Simulation summary

Formula  Case  Functional  Remark  Solute segregation energy with respect to the most stable solute site in bulk Cu (negative for attraction) [eV]
interstitial fluorine impurity in an asymmetric Σ75 coincidence boundary of fcc copper, (3 -4 0)/(2 -11 10), 52.2°  MLIP stability rank 2/62 (rank 1 most stable), solute coverage 1.04 atoms/nm²  r2SCAN  not checked against measurements; the solute changed the boundary's structure  -1.12